Computed values

r2SCAN run on amorphous oxide of Ga and Zn in the atomic ratio 2:1, Ga atom (bonded to 4 O at 1.83 to 1.87 Å) (the lower in coupling of 2 such), undefected host, quenched structure no. 3 (remark: such values missed their lab check; a learned potential made the glass) finished: quadrupole coupling C_Q of ⁷¹Ga = -16.1 MHz, field-gradient asymmetry η = 0.50
HSE06 on r2SCAN geometries run on amorphous In-Ga oxide (In:Ga = 1:5), Ga atom (bonded to 5 O; 3.74 Å from the defect) at interstitial H (charge +1; as a hydroxyl; nearest metals Ga at 2.4 Å, Ga at 2.5 Å, Ga at 2.7 Å, Ga at 2.7 Å and In at 3.5 Å) (remark: such values missed their lab check; a learned potential made the glass; includes a lasting rearrangement of the glass) finished: quadrupole coupling C_Q of ⁷¹Ga = -23.9 MHz
LAK on r2SCAN geometries run on amorphous In-Ga-Zn oxide (In:Ga:Zn = 1:4:1), Ga atom (bonded to 5 O; 3.22 Å from the defect) at interstitial H (charge -1; as a hydroxyl; nearest metals Ga at 2.5 Å, Ga at 2.5 Å, Ga at 2.7 Å, Ga at 2.9 Å and Zn at 2.9 Å) (remark: such values missed their lab check; a learned potential made the glass; metals trap two of the electrons, and in HSE06 such forms are almost never as stable as charge +1; includes a lasting rearrangement of the glass) finished: quadrupole coupling C_Q of ⁷¹Ga = 10.8 MHz
r2SCAN run on amorphous oxide of Ga and Zn in the atomic ratio 5:1, Ga atom (bonded to 4 O; to 5 O without the defect; 2.23 Å from the defect) at an O vacancy (charge +2; the missing O was bonded to 3 Ga; nearest metals Ga at 1.6 Å, Ga at 2.2 Å, Ga at 2.6 Å, Ga at 3.3 Å and Ga at 3.4 Å) (remark: such values missed their lab check; a learned potential made the glass; includes a lasting rearrangement of the glass) finished: quadrupole coupling C_Q of ⁷¹Ga = -19.4 MHz, field-gradient asymmetry η = 0.67
r2SCAN run on amorphous In-Ga oxide (In:Ga = 1:2), Ga atom (bonded to 4 O at 1.83 to 1.88 Å) (the lower in coupling of 2 such), defect-free, quenched sample 3 (remark: such values missed their lab check; a learned potential made the glass) finished: quadrupole coupling C_Q of ⁷¹Ga = -10.9 MHz, field-gradient asymmetry η = 0.57
HSE06 on r2SCAN geometries run on amorphous In-Ga-Zn oxide (In:Ga:Zn = 1:2:1), Ga atom (bonded to 4 O; 2.84 Å from the defect) at an O vacancy holding one H (charge +1; as H on metal; the missing O was bonded to 2 Ga and 1 Zn; nearest metals Ga at 1.6 Å, Zn at 2.6 Å, Ga at 2.7 Å, Ga at 2.9 Å and Ga at 3.1 Å) (remark: such values missed their lab check; a learned potential made the glass) finished: quadrupole coupling C_Q of ⁷¹Ga = -11.4 MHz
LAK on r2SCAN geometries run on amorphous oxide of Ga and Zn in the atomic ratio 1:1, Ga atom (bonded to 4 O; 3.49 Å from the defect) at interstitial H (charge -1; as H on metal; nearest metals Zn at 1.7 Å, Zn at 1.8 Å, Ga at 3.0 Å, Ga at 3.1 Å and Ga at 3.1 Å) (remark: such values missed their lab check; a learned potential made the glass; usually not the lowest form at this charge) finished: quadrupole coupling C_Q of ⁷¹Ga = 13.2 MHz
r2SCAN run on a-In–Ga–Zn–O with cation ratio In:Ga:Zn = 3:2:1, Ga atom (bonded to 5 O at 1.85 to 2.04 Å), undefected host, quenched structure no. 3 (remark: such values missed their lab check; a learned potential made the glass) finished: quadrupole coupling C_Q of ⁷¹Ga = 9.9 MHz, field-gradient asymmetry η = 0.54
r2SCAN run on amorphous Ga2O3, Ga atom (bonded to 4 O; 2.07 Å from the defect) at an O vacancy (charge +2; the missing O was bonded to 3 Ga; nearest metals Ga at 1.9 Å, Ga at 2.1 Å, Ga at 2.4 Å, Ga at 3.5 Å and Ga at 3.5 Å) (remark: such values missed their lab check; a learned potential made the glass; the sign means little, as η is near 1) finished: quadrupole coupling C_Q of ⁷¹Ga = -13.6 MHz, field-gradient asymmetry η = 0.97
HSE06 on r2SCAN geometries run on low-density a-InGaZnO4 model with ρ = 5.24 g·cm⁻³, Ga atom (bonded to 5 O; 3.87 Å from the defect) at an O vacancy with one H 2.5 Å away (charge -1; as H on metal; the missing O was bonded to 2 In and 2 Zn; the metals nearest to the vacant site are In at 1.7 Å, Zn at 1.8 Å, In at 2.1 Å, Zn at 2.3 Å and Ga at 3.4 Å) (remark: such values missed their lab check; a learned potential made the glass; it may ionize in a larger cell; metals trap two of the electrons, and in HSE06 such forms are almost never as stable as charge +1) finished: quadrupole coupling C_Q of ⁷¹Ga = -18.6 MHz
r2SCAN run on amorphous In-Ga oxide (In:Ga = 1:1), Ga atom (bonded to 4 O; 3.66 Å from the defect) at an O vacancy with one H 2.1 Å away (charge -1; as H on metal; the missing O was bonded to 2 In and 1 Ga; the metals nearest to the vacant site are Ga at 1.6 Å, In at 2.0 Å, In at 2.2 Å, In at 3.7 Å and Ga at 3.7 Å) (remark: such values missed their lab check; a learned potential made the glass; it may ionize in a larger cell; metals trap two of the electrons, and in HSE06 such forms are almost never as stable as charge +1; the sign means little, as η is near 1) finished: quadrupole coupling C_Q of ⁷¹Ga = 21.2 MHz, field-gradient asymmetry η = 0.95
HSE06 on r2SCAN geometries run on amorphous oxide of Ga and Zn in the atomic ratio 1:5, Ga atom (bonded to 4 O; 2.90 Å from the defect) at an O vacancy (charge +2; the missing O was bonded to 1 Ga and 3 Zn; nearest metals Zn at 2.2 Å, Zn at 2.4 Å, Zn at 2.8 Å, Ga at 2.9 Å and Ga at 3.1 Å) (remark: such values missed their lab check; a learned potential made the glass; includes a lasting rearrangement of the glass) finished: quadrupole coupling C_Q of ⁷¹Ga = -16.1 MHz